Simulation summary

r2SCAN+rVV10 predicts that the etch step (*Si)3Si• + FNO(g) → (*Si)3SiF + NO(g) (the dangling bond taking F from FNO) on H-Si(111) surface with each top Si atom singly terminated (computational cell spanning 1.15 nm² in the surface plane) (remark: not checked against measurements; other bonds change too) has a relative energy of the separated products (separated reactants = 0) of -2.89 eV, an energy of the adsorbed products relative to the separated reactants of -3.55 eV and an E_des of the gaseous product of 0.66 eV. LAK on r2SCAN geometries gives a Ga atom (bonded to 5 O; to 4 O without the defect; 3.59 Å from the defect) at interstitial H (charge -1; as H on metal; nearest metals In at 1.9 Å, In at 1.9 Å, Ga at 3.2 Å, Ga at 3.2 Å and Zn at 3.3 Å) in amorphous InGaZnO4 of low density (4.75 g/cm³) (remark: such values missed their lab check; a learned potential made the glass; usually not the lowest form at this charge; includes a lasting rearrangement of the glass) a ⁷¹Ga QCC (C_Q) of 11.3 MHz. B2GP-PLYP-D3(BJ)//ωB97X-D3(BJ) predicts that the gas-phase dissociation As(OMe)2 → As(OMe) + OCH3 (remark: not checked against measurements) has a BDE(0 K) of 3.04 eV. ωB97X-D3(BJ) predicts that the gas-phase insertion TiCl4 + SiH2 → Ti(SiH2Cl)Cl3 has a reacting Ti-Cl bond length in reactant 1 of 2.16 Å, a MBO of the reacting Ti–Cl bond in reactant 1 of 1.20 and a Hirshfeld charge of Ti in the first reactant of 0.42 e. harmonic transition-state theory on r2SCAN+rVV10//rev-vdW-DF2 gives Ru(C2H5)F4* dissociation into RuF4* and C2H5* on Ru(0001) (remark: the same calculation in rev-vdW-DF2 missed its lab check on barriers; the saddle has no imaginary mode on a rigid slab; further bonds break past the saddle) a lg(k_fwd/s⁻¹) at 200 °C of 8.9, a lg(k_fwd/s⁻¹) at 300 °C of 9.6, a lg(k_fwd/s⁻¹) at 400 °C of 10.1 and a lg(k_rev/s⁻¹) at 300 °C, site-normalised, unit coverages of 7.6. transition-state theory with Eckart tunneling on PBE0-D3(BJ)//ωB97X-D3(BJ) gives the gas-phase reaction Hf(CH3O)3Cp + SiH(OSiH3)3 → Hf(Si(OSiH3)3)(CH3O)2Cp + CH3OH (second reactant: a molecular model of a hydride; surface modeled: silica) (remark: not checked against measurements) a base-10 logarithm of the limiting high-pressure rate constant k∞ in cm³ molecule⁻¹ s⁻¹ at 100 °C of -36.5, a base-10 logarithm of the limiting high-pressure rate constant k∞ in cm³ molecule⁻¹ s⁻¹ at 200 °C of -32.4, a base-10 logarithm of the limiting high-pressure rate constant k∞ in cm³ molecule⁻¹ s⁻¹ at 300 °C of -29.6 and a base-10 logarithm of the limiting high-pressure rate constant k∞ in cm³ molecule⁻¹ s⁻¹ at 400 °C of -27.7. r2SCAN+rVV10 predicts that monoclinic (P21/c) HfO2 with Si on 12.5% of cation sites, the dopants filling adjacent cation planes in turn, normal to the polar phase's b axis (σ = 0, Hf28Si4O64 supercell) (remark: the monoclinic phase is strongly distorted) has a β of 98.2 degrees and a volume per cation site of 33.40 Å³. r2SCAN on r2SCAN+rVV10 geometries gives a C atom (in C2H6N; bonded to 3 H and N; one of 2 alike) of the adsorbed product of the step Hf(NMe2)4 → Hf(NMe2)3* + NMe2* on clean InP(110) (adsorption density 0.68 nm⁻²) (remark: the product may have lower forms) a C Bader charge (ground state) of 0.35 e, a Bader charge of C with the core hole (hole charge included) of -0.76 e, an adsorbate's uptake of Bader electrons in response to core ionisation (overstates the charge transfer) of 0.20 and a peak-to-peak variation of the initial-state carbon 1s shift among like atoms of 0.09 eV. r2SCAN with HSE06 band edges predicts that a F_O center in quartz (silicon(IV) oxide) (P3221) (at the chemical-potential limit giving the lowest formation energy, Δμ(F) = -4.27 eV, Δμ(O) = -4.53 eV (elemental references)) (remark: not checked against measurements) has an E_form at the VBM (q = +1) of -2.91 eV, an E_form at the VBM (q = 0) of 2.55 eV, an E_form at the VBM (q = -1) of 7.57 eV and a defect formation energy at mid-gap of 0.99 eV. rev-vdW-DF2 predicts that the CHC adlayer on the Si-terminated ZrSi2(021) surface (c < a < b) (0.92 nm² of surface per periodic cell) (remark: not checked against measurements) has a mean energy of formation per adsorbate from CH4(g) and H2(g) at 1.1 per nm² of 2.72 eV, a mean energy of formation per adsorbate from CH4(g) and H2(g) at 2.2 per nm² of 2.74 eV, a mean energy of formation per adsorbate from CH4(g) and H2(g) at 3.3 per nm² of 2.75 eV, a mean energy of formation per adsorbate from CH4(g) and H2(g) at 5.5 per nm² of 2.91 eV and a mean energy of formation per adsorbate from CH4(g) and H2(g) at 6.6 per nm² of 2.93 eV. rev-vdW-DF2 predicts that one K atom on free-standing pristine monolayer 1H-TaS2 (where it lands) has a Bader charge on the K atom of 0.88 e, a Hirshfeld magnetic moment of K of 0.00 Bohr magnetons, a total magnetization of 0 Bohr magnetons and a nearest-neighbor K–S distance of 3.06 Å. RPBE//r2SCAN+rVV10 gives the etch step HF(g) → F (on 3 Mo) + H (on 3 Mo) (HF breaking its H-F bond) on bare Mo(110) (1.12 nm² cell) (remark: not checked against measurements) an adsorption energy E_ads prior to reaction, with negative values for exothermic adsorption of -0.03 eV and a reaction energy relative to the separated reactants of -1.47 eV. HSE06 predicts that ThCr2Si2-type SrPd2Sb2 (r2SCAN-optimized geometry) has a ballistic-limit conductance per cross-sectional area, current crossing the (001) plane of 0.568 ×10¹⁵ S/m², a ballistic-limit conductance per cross-sectional area, current crossing the (100) plane of 0.442 ×10¹⁵ S/m², a ballistic-limit conductance per cross-sectional area, current crossing the (110) plane of 0.432 ×10¹⁵ S/m², a ballistic-limit conductance per cross-sectional area, current crossing the (101) plane of 0.465 ×10¹⁵ S/m² and a ballistic-limit conductance per cross-sectional area, current crossing the (111) plane of 0.446 ×10¹⁵ S/m². LDA gives wurtzite-structure AlN with 12.5% anion-site occupancy by oxygen and 4.17% charge-compensating metal-site vacancies (Al46N42O6 cell at zero stress, uniform ferroelectric switching through the h-BN-like structure) (remark: not checked against measurements) a ΔEsw (switching barrier) of 160.6 meV per formula unit and an energy difference between the reversed and initial states at fixed dopant positions of 0.0 meV per formula unit. HSE06 (partly with r2SCAN force constants) + T-matrix and Boltzmann transport gives a Si_Ga center in gallium monoarsenide (GaAs) (charge +1, defect conc. 1E20 cm-3, w/o free-carrier scattering) (remark: the same calculation in r2SCAN missed its lab check on dopants that give free carriers; the defect's scattering is probably a little low) a lattice contribution to the thermal conductivity at 200 K of 56.6 W/mK, a lattice contribution to the thermal conductivity at 400 K of 28.1 W/mK and a lattice contribution to the thermal conductivity at 600 K of 18.4 W/mK. ωB97M-V/SMD//B3LYP-D4 gives the aqueous cleavage of the Si-O bond of Si(NHSiH3)2(OH)-OSiH3 (a cluster model of silicon oxynitride) by water (helped by H3PO4) (3 further explicit waters, etchant at 1 mol/L, associative path) (remark: this method missed its lab check) a free energy of the pre-reaction complex with respect to the isolated reactants at 25 °C of 42.0 kJ mol⁻¹, a Gibbs free energy change at 25 °C from the separated reactants to transition state 1 (Si-O bond-forming step) of 64.9 kJ mol⁻¹, a free-energy difference at 25 °C (first intermediate, an adduct, minus separated reactants) of 34.8 kJ mol⁻¹, a Gibbs energy ΔG of the 2nd intermediate (addition complex) relative to the infinitely separated reactants at 25 °C of 33.9 kJ mol⁻¹, a ΔG(separated reactants → adduct IM3) at 25 °C of 54.6 kJ mol⁻¹ and a Gibbs free energy of the fourth transition state (Si-O bond cleavage) relative to the separated reactants at 25 °C of 65.1 kJ mol⁻¹.